Simulation summary

Q: What does a mean-field microkinetic model on r²SCAN+rVV10//rev-vdW-DF2 (worse than guessing on published processes) give for Pt thermal ALD process Pt(CH2CHCH2)2/O3/H2 on Pt(111) (doses: 10 Pa for 2 s then 100 Pa for 10 s then 100 Pa for 10 s, with 5 s purges) (remark: this model missed its lab check; the precursor already loosens a ligand as it lands; the model has no sink for the precursor's carbon, so any that stays limits growth; near this end, growth that counts as self-limited may still rise with the dose)?
A: The ALD window lower temperature limit, 50–400 °C scan is 300 °C.

Q: What does a mean-field microkinetic model on r²SCAN+rVV10//rev-vdW-DF2 (worse than guessing on published processes) give for rhodium thermal ALD on a Rh(211) substrate with [Rh(hfac)(CO)2] as precursor and O3 and H2 as first and second co-reactants (doses: 10 Pa for 2 s then 100 Pa for 10 s then 100 Pa for 10 s, with 5 s purges, hfac: hexafluoroacetylacetonate) (remark: this model missed its lab check; every site acts as a step edge in the model; the precursor already loosens a ligand as it lands; the model has no sink for the precursor's carbon, so any that stays limits growth; saturation is unsure, as dense layers rebuild the surface; the slab's lower magnetic state isn't used)?
A: The ALD window lower temperature limit, 50–400 °C scan is 100 °C.

Q: What does a mean-field microkinetic model on optB88-vdW//rev-vdW-DF2 (worse than guessing on published processes) give for thermal MoCl4/SiH2I2 ALD of MoSi2 on tetragonal MoSi2(110) with Mo/Si termination (doses: 10 Pa for 2 s then 100 Pa for 10 s, with 5 s purges) (remark: this model missed its lab check; some by-products' volatility is assumed; a dose's limit may be the assumed depth at some temperatures)?
A: The ALD window lower temperature limit, 50–400 °C scan is 150 °C and the upper temperature limit of the ALD window (scanned from 50 to 400 °C) is 400 °C.

Q: What does a mean-field microkinetic model on optB88-vdW//rev-vdW-DF2 (worse than guessing on published processes) give for thermal ALD of iridium on the Ir(100) surface from sequential doses of (methylcyclopentadienyl)(1,3-cyclohexadiene)iridium(I) and H2 (doses: 10 Pa for 2 s then 100 Pa for 10 s, with 5 s purges, chd: 1,3-cyclohexadiene) (remark: this model missed its lab check; the precursor already loosens a ligand as it lands; the model has no sink for the precursor's carbon, so any that stays limits growth)?
A: The ALD window lower temperature limit, 50–400 °C scan is 250 °C.